Calculated properties

## reaction 1/2 [Al(CH3)2Cl]2(g) + 1/4 [CuCl]4(g) → Cu(s) + Al(CH3)Cl2(g) + CH3(g)
ωB97M-V with measured sublimation enthalpies results
remark: this method missed its lab check
reaction enthalpy at 298 K: 1.41 eV

## the reaction Ni(iPr-dad)2(g) + AlH3(N(CH3)3)(g) → NiAl(s) + 2 iPr-dad(g) + N(CH3)3(g) + 3/2 H2(g), iPr-dad: 1,4-diisopropyl-1,4-diazabutadiene
ωB97M-V with measured sublimation enthalpies and rev-vdW-DF2's formation energy of the solid results
remark: this method missed its lab check
reaction enthalpy at 298 K: -1.01 eV

## reaction Ru(chd)(CO)3(g) + 1/2 O2(g) → Ru(s) + C6H6(g) + 3 CO(g) + H2O(g), chd: 1,3-cyclohexadiene
ωB97M(2) with measured sublimation enthalpies results
remark: the same calculation in ωB97M-V missed its lab check
reaction enthalpy at 298 K: -0.45 eV

## overall reaction WCl5(g) + (5/3) (CH3)2NNH2(g) → W(s) + (5/3) CH3NCH2(g) + (5/6) N2(g) + 5 HCl(g)
CCSD(T) with measured sublimation enthalpies results
reaction enthalpy at 298 K: -0.16 eV

## reaction Mo((CH3)3CN)2(N(CH3)2)2(g) → Mo(s) + 4/3 (CH3)3CNH2(g) + 2/3 CH3C(CH2)CH3(g) + 2 CH3NCH2(g) + 1/3 N2(g)
ωB97M(2) with measured sublimation enthalpies results
remark: the same calculation in ωB97M-V missed its lab check
reaction enthalpy at 298 K: 1.04 eV

## the reaction TiF4(g) + 2 Si2Cl6(g) + 6 H2(g) → TiSi2(s) + 2 SiF2(g) + 12 HCl(g)
ωB97M-V with measured sublimation enthalpies and rev-vdW-DF2's formation energy of the solid results
remark: this method missed its lab check
reaction enthalpy at 298 K: 9.84 eV

## reaction CoCp(CO)2(g) + 12 N2O(g) → Co(s) + 7 CO2(g) + 5/2 H2(g) + 12 N2(g)
ωB97M-V with measured sublimation enthalpies results
remark: this method missed its lab check
reaction enthalpy at 298 K: -38.27 eV

## reaction NiCp2(g) + H2(g) → Ni(s) + 2 CpH(g)
ωB97M-V with measured sublimation enthalpies results
remark: this method missed its lab check
reaction enthalpy at 298 K: -0.78 eV

## the reaction Ir(CH2CHCH2)(CO)3(g) + 1/2 O3(g) → Ir(s) + CH2CCH2(g) + 3 CO(g) + 1/2 O2(g) + 1/2 H2O(g)
ωB97M-V with measured sublimation enthalpies results
remark: this method missed its lab check
reaction enthalpy at 298 K: 0.08 eV